Simulation summary

Task: estimate the r2SCAN meta-GGA result for PbZrO3 in Amm2.
Answer: spontaneous polarization P_s 74.2 μC cm⁻², upper-bound estimate of the polarization reversal barrier E_b 50.3 meV/atom, polar well depth ΔE per atom (upper bound) 50.3 meV/atom, upper bound on the ideal switching field 11.5 MV/cm and E_nonpolar − E_polar 50.3 meV/atom